First-principles data

tetragonal RuRh₄In₅ (P4/mmm), ruthenium-99 Mössbauer spectra by r²SCAN → Ru isomer shift δ (vs. Ru metal) -0.80 mm/s, e²qQ for Ru 0.23 mm/s, Ru-site Vzz 2.92 ×10²¹ V/m², Ru quadrupolar asymmetry parameter ηQ 0.00
Li4HfRuO6 (C2), 99Ru Mössbauer spectrum by r²SCAN → Ru isomer shift δ (vs. Ru metal) -0.30 mm/s, e²qQ for Ru 1.61 mm/s, Ru-site Vzz 20.8 ×10²¹ V/m², Ru quadrupolar asymmetry parameter ηQ 0.16
monoclinic Ba₂RuO₂Se₂ (C2/m), ruthenium-99 Mössbauer spectra by r²SCAN → Ru isomer shift δ (vs. Ru metal) -0.39 mm/s, e²qQ for Ru -0.48 mm/s, Ru-site Vzz -6.20 ×10²¹ V/m², Ru quadrupolar asymmetry parameter ηQ 0.19
Ba2RuAgN (P4/mmm), 99Ru Mössbauer spectrum by r2SCAN+rVV10 → Ru isomer shift δ (vs. Ru metal) 0.08 mm/s, e²qQ for Ru -1.77 mm/s, Ru-site Vzz -22.9 ×10²¹ V/m², Ru quadrupolar asymmetry parameter ηQ 0.00
cubic HoRuGa₃ (Pm3̄m), ruthenium-99 Mössbauer spectra by r²SCAN → Ru isomer shift δ (vs. Ru metal) -0.41 mm/s, e²qQ for Ru 0.23 mm/s, Ru-site Vzz 2.96 ×10²¹ V/m², Ru quadrupolar asymmetry parameter ηQ 0.00
hexagonal Sc₃Zr₃RuTe₂ (P6̄2m), ruthenium-99 Mössbauer spectra by r²SCAN → Ru isomer shift δ (vs. Ru metal) 0.25 mm/s, e²qQ for Ru 0.40 mm/s, Ru-site Vzz 5.19 ×10²¹ V/m², Ru quadrupolar asymmetry parameter ηQ 0.00
rhombohedral Y₄Ru₂Cu (R3̄m), ruthenium-99 Mössbauer spectra by r²SCAN → Ru isomer shift δ (vs. Ru metal) 0.23 mm/s, e²qQ for Ru -0.01 mm/s, Ru-site Vzz -0.071 ×10²¹ V/m², Ru quadrupolar asymmetry parameter ηQ 0.00
tetragonal YRuIrGe₂ (I4̄m2), ruthenium-99 Mössbauer spectra by r²SCAN → Ru isomer shift δ (vs. Ru metal) -0.51 mm/s, e²qQ for Ru -0.03 mm/s
hexagonal NdRu₃B₂ (P6/mmm), ruthenium-99 Mössbauer spectra by r²SCAN → Ru isomer shift δ (vs. Ru metal) -0.19 mm/s, e²qQ for Ru -0.50 mm/s, Ru-site Vzz -6.47 ×10²¹ V/m², Ru quadrupolar asymmetry parameter ηQ 0.96
cubic ScRuPdAl (F4̄3m), ruthenium-99 Mössbauer spectra by r²SCAN → Ru isomer shift δ (vs. Ru metal) -0.45 mm/s, e²qQ for Ru 0.00 mm/s
tetragonal Ni₄RuGa₅ (P4/mmm), ruthenium-99 Mössbauer spectra by r²SCAN → Ru isomer shift δ (vs. Ru metal) -0.58 mm/s, e²qQ for Ru 0.32 mm/s, Ru-site Vzz 4.19 ×10²¹ V/m², Ru quadrupolar asymmetry parameter ηQ 0.00
rhombohedral La₆RuRhPt₂ (R3), ruthenium-99 Mössbauer spectra by r²SCAN → Ru isomer shift δ (vs. Ru metal) 0.27 mm/s, e²qQ for Ru -0.19 mm/s, Ru-site Vzz -2.42 ×10²¹ V/m², Ru quadrupolar asymmetry parameter ηQ 0.00
monoclinic C₅H₅Cl₂Ru (C2/c), ruthenium-99 Mössbauer spectra by r2SCAN+rVV10 → Ru isomer shift δ (vs. Ru metal) -0.61 mm/s, e²qQ for Ru 0.62 mm/s, Ru-site Vzz 8.04 ×10²¹ V/m², Ru quadrupolar asymmetry parameter ηQ 0.90
La3RuN (Pnma), 99Ru Mössbauer spectrum by r²SCAN → Ru isomer shift δ (vs. Ru metal) 0.16 mm/s, e²qQ for Ru -0.94 mm/s, Ru-site Vzz -12.2 ×10²¹ V/m², Ru quadrupolar asymmetry parameter ηQ 0.60
monoclinic Nb₂RuPd₆ (C2/m), ruthenium-99 Mössbauer spectra by r²SCAN → Ru isomer shift δ (vs. Ru metal) -0.11 mm/s, e²qQ for Ru -0.62 mm/s, Ru-site Vzz -8.06 ×10²¹ V/m², Ru quadrupolar asymmetry parameter ηQ 0.13
tetragonal YRu₂GeP (I4mm), ruthenium-99 Mössbauer spectra by r²SCAN → Ru isomer shift δ (vs. Ru metal) -0.44 mm/s, e²qQ for Ru 0.18 mm/s, Ru-site Vzz 2.28 ×10²¹ V/m², Ru quadrupolar asymmetry parameter ηQ 0.46